{"formula": "MgSc3N (magnesium scandium nitride)", "sg": "Cmmm", "xc": "MACE-MPA-0 (machine-learned potential)", "Voigt–Reuss–Hill shear modulus [GPa]": 48.55, "E_Hill [GPa]": 121.5, "Poisson's ratio (Hill)": 0.251, "longitudinal sound speed in the polycrystalline material [km/s]": 6.895, "shear sound speed (polycrystalline) [km/s]": 3.975, "elastic Debye temperature θD [K]": 494.9}
{"formula": "Pt-Cu-Al compound Pt2CuAl", "sg": "P2/m", "xc": "MACE-MPA-0 (machine-learned potential)", "Voigt–Reuss–Hill shear modulus [GPa]": 63.18, "E_Hill [GPa]": 170.3, "Poisson's ratio (Hill)": 0.347, "longitudinal sound speed in the polycrystalline material [km/s]": 4.428, "shear sound speed (polycrystalline) [km/s]": 2.141, "elastic Debye temperature θD [K]": 294.0}
{"formula": "Zr2SnSiO8", "sg": "Imm2", "xc": "SevenNet-0+D3(BJ) (machine-learned potential)", "Voigt–Reuss–Hill shear modulus [GPa]": 80.63, "E_Hill [GPa]": 213.4, "Poisson's ratio (Hill)": 0.323, "longitudinal sound speed in the polycrystalline material [km/s]": 7.514, "shear sound speed (polycrystalline) [km/s]": 3.841, "elastic Debye temperature θD [K]": 566.3}
{"formula": "Cr-Au compound CrAu2", "sg": "Pnma", "xc": "MACE-MPA-0 (machine-learned potential)", "remark": "not the ground state", "Voigt–Reuss–Hill shear modulus [GPa]": 37.30, "E_Hill [GPa]": 102.0, "Poisson's ratio (Hill)": 0.368, "longitudinal sound speed in the polycrystalline material [km/s]": 3.543, "shear sound speed (polycrystalline) [km/s]": 1.619, "elastic Debye temperature θD [K]": 209.8}
{"formula": "Zn2Cd2S2SeTe", "sg": "Aem2", "xc": "Stillinger-Weber (force field)", "Voigt–Reuss–Hill shear modulus [GPa]": 33.28, "E_Hill [GPa]": 85.69, "largest normal-mode wavenumber at the simulation cell's Brillouin-zone center [cm-1]": 421.2, "relative energy vs. C2 ordering [meV per atom]": 5.285, "Poisson's ratio (Hill)": 0.287, "longitudinal sound speed in the polycrystalline material [km/s]": 4.636}
{"formula": "PbZrN2 (lead zirconium nitride)", "sg": "R-3m", "case": "on the lattice of CaZrN2", "xc": "PET-OMAD-S (machine-learned potential)", "Voigt–Reuss–Hill shear modulus [GPa]": 104.2, "E_Hill [GPa]": 273.5, "C11 [GPa]": 379.6, "C12 [GPa]": 157.5, "C13 [GPa]": 186.5, "C33 [GPa]": 368.4}
{"formula": "CdHg3STe3", "sg": "Amm2", "xc": "GGA-PBEsol", "Voigt–Reuss–Hill shear modulus [GPa]": 13.68, "E_Hill [GPa]": 37.23, "Poisson's ratio (Hill)": 0.361, "longitudinal sound speed in the polycrystalline material [km/s]": 2.935, "shear sound speed (polycrystalline) [km/s]": 1.368, "elastic Debye temperature θD [K]": 144.3}
{"formula": "Be4ZnTe5 (beryllium zinc telluride)", "sg": "I-4m2", "xc": "GFN1-xTB (tight binding)", "Voigt–Reuss–Hill shear modulus [GPa]": 48.66, "E_Hill [GPa]": 121.3, "C11 [GPa]": 156.7, "C12 [GPa]": 26.36, "C13 [GPa]": 56.42, "C33 [GPa]": 125.1}
{"formula": "Cd2GeSe4", "sg": "I-4", "xc": "MACE-MPA-0 (machine-learned potential)", "Voigt–Reuss–Hill shear modulus [GPa]": 14.39, "E_Hill [GPa]": 36.98, "energy relative to the Aem2 phase [meV per atom]": -59.95, "Poisson's ratio (Hill)": 0.285, "longitudinal sound speed in the polycrystalline material [km/s]": 3.054, "shear sound speed (polycrystalline) [km/s]": 1.676}
{"formula": "Al-Ta-W compound AlTa2W5", "sg": "Pm", "xc": "MACE-MPA-0 (machine-learned potential)", "Voigt–Reuss–Hill shear modulus [GPa]": 92.45, "E_Hill [GPa]": 249.3, "Poisson's ratio (Hill)": 0.348, "longitudinal sound speed in the polycrystalline material [km/s]": 4.886, "shear sound speed (polycrystalline) [km/s]": 2.357, "elastic Debye temperature θD [K]": 311.0}
{"formula": "In8N7Sb", "sg": "P-4m2", "xc": "PET-OMAD-S (machine-learned potential)", "Voigt–Reuss–Hill shear modulus [GPa]": 39.13, "E_Hill [GPa]": 104.8, "C11 [GPa]": 173.1, "C12 [GPa]": 61.71, "C13 [GPa]": 92.86, "C33 [GPa]": 135.8}
{"formula": "Pt3AuSi6 (platinum gold silicide)", "sg": "R-3m", "xc": "MACE-MPA-0 (machine-learned potential)", "Voigt–Reuss–Hill shear modulus [GPa]": 22.04, "E_Hill [GPa]": 62.54, "C11 [GPa]": 146.0, "C12 [GPa]": 112.9, "C13 [GPa]": 102.7, "C33 [GPa]": 252.7}
{"formula": "ZnIn2GeO6", "sg": "R3", "xc": "MACE-MPA-0+D3(BJ) (machine-learned potential)", "Voigt–Reuss–Hill shear modulus [GPa]": 60.19, "E_Hill [GPa]": 158.1, "C11 [GPa]": 270.1, "C12 [GPa]": 132.9, "C13 [GPa]": 76.54, "C33 [GPa]": 195.4}
{"formula": "PdB (palladium boride)", "sg": "I41/amd", "xc": "MACE-MPA-0 (machine-learned potential)", "remark": "doubtful: the cell is unstable against strain in DFT", "Voigt–Reuss–Hill shear modulus [GPa]": 51.79, "E_Hill [GPa]": 143.7, "C11 [GPa]": 251.1, "C12 [GPa]": 163.9, "C13 [GPa]": 196.2, "C33 [GPa]": 346.9}
{"formula": "Cu2Cr3TaS8 (copper chromium tantalum sulfide)", "sg": "R-3m", "xc": "SevenNet-0 (machine-learned potential)", "remark": "not the ground state", "Voigt–Reuss–Hill shear modulus [GPa]": 33.05, "E_Hill [GPa]": 88.46, "C11 [GPa]": 142.2, "C12 [GPa]": 73.61, "C13 [GPa]": 64.21, "C33 [GPa]": 133.1}
{"formula": "Fe-Co-Pd compound FeCo5Pd", "sg": "R3m", "xc": "EAM (force field)", "Voigt–Reuss–Hill shear modulus [GPa]": 54.53, "E_Hill [GPa]": 147.6, "C11 [GPa]": 263.6, "C12 [GPa]": 127.8, "C13 [GPa]": 108.0, "C33 [GPa]": 295.0}